| Crystal | Space group | Case | Functional | Remark | Result |
|---|---|---|---|---|---|
| MgZn₃S₃Se | R3m, rhombohedral | +0.5% uniaxial strain along [1-100] | mBJ | - | hole mass (harmonic mean over directions) 0.564 m_e |
| ilmenite NaBiO3 | R-3 | +5.4% shear strain between [11-20] and [1-100] | PBE+D3 | doubtful | hole mass (harmonic mean over directions) 5.337 m_e |
| Cu₂HgCl₄ | I-42m, tetragonal | - | GFN1-xTB (tight binding) | doubtful: it relaxed to a cell whose proportions differ from the given one's by over 8% | hole mass (harmonic mean over directions) 4.973 m_e; shear modulus (Hill average) 6.76 GPa; Young's modulus (Hill average) 17.89 GPa; elastic constant C11 20.90 GPa; elastic constant C12 13.44 GPa |
| ScInAl2N4 | P4/mmm | - | DFT (PBE) | doubtful | hole mass (harmonic mean over directions) 0.481 m_e |
| zinc metasilicate (ZnSiO₃) | R32, rhombohedral | +3% uniaxial strain along [11-20] | DFT (PBE) | - | hole mass (harmonic mean over directions) 1.239 m_e |
| Ca₂AlTaO₆ | P4/mmm, tetragonal | - | r2SCAN+D3(BJ) | - | hole mass (harmonic mean over directions) 1.222 m_e |
| BAlP₂ | R3m, rhombohedral | - | PBE+D3 | - | hole mass (harmonic mean over directions) 0.350 m_e |
| HfZr₂SiO₈ | P2/m, monoclinic | on the lattice of HfZr2TiO8 | RPBE | doubtful | hole mass (harmonic mean over directions) 0.867 m_e |
| PbSrZr₂O₆ | Amm2, orthorhombic | on the lattice of BaSrZr2O6 | DFT (PBEsol) | doubtful | hole mass (harmonic mean over directions) 1.832 m_e |
| InGa₂Al₂P₅ | R3m, rhombohedral | - | DFT (PBEsol) | - | hole mass (harmonic mean over directions) 0.302 m_e |
| Sn2SiGeO8 | Pmmm | +1% uniaxial strain along [100] | r2SCAN+D3(BJ) | - | hole mass (harmonic mean over directions) 1.722 m_e |
| Pb₃MgSnS₅ | I4mm, tetragonal | - | DFT (PBEsol) | - | hole mass (harmonic mean over directions) 0.198 m_e |
| Ba₃Hf₂SnO₉ | Cmmm, orthorhombic | at 10 GPa | DFT (PBE) | doubtful | hole mass (harmonic mean over directions) 1.156 m_e |
| GaAlB₂N₄ | Cm, monoclinic | - | DFT (r2SCAN) | - | hole mass (harmonic mean over directions) 0.673 m_e |
| SnPSe₃ | P2₁/c, monoclinic | - | DFT (PBE) | - | hole mass (harmonic mean over directions) 0.826 m_e |
| cubic SnHfO₃ | - | at 3 GPa | DFT (PBE) | - | hole mass (harmonic mean over directions) 0.388 m_e |